| Crystal | Symmetry | Case | measured | Theory | Result |
|---|---|---|---|---|---|
| AgTe3 | Im-3m | (221) surface | - | r²SCAN | work function 4.61 eV |
| Ta2Ni9Cu | C2/m | (010) surface, no spin | - | r²SCAN | work function 4.62 eV |
| MnCo8 | I4/mmm | - | - | r²SCAN, for the best-conducting or the mean polarisation | energy of the lowest plasmon for the best-conducting or the mean polarisation 12.00 eV |
| PbIn$_{2}$O$_{5}$ | Pnma, orthorhombic | - | - | r²SCAN | shear modulus 40 GPa; Young's modulus 109 GPa |
| SrGaSbO$_{5}$ | C2/c, monoclinic | - | - | HSE | calculated band gap 4.13 eV |
| defect chalcopyrite CdGa$_{2}$S$_{4}$ | - | - | smallest direct gap = 3.25 eV (thiogallate, 300 K, forbidden transition, optical) | HSE | calculated least direct gap 3.30 eV |
| ScNbGe | I4/mmm, tetragonal | - | - | r²SCAN, with independent particles | film's extinction coefficient k at 365 nm 2.27; film's refractive index n at 365 nm 2.43 |
| Nd2Zn2In3 | Cmcm | - | - | r²SCAN | volume 24.4 Å³ per atom |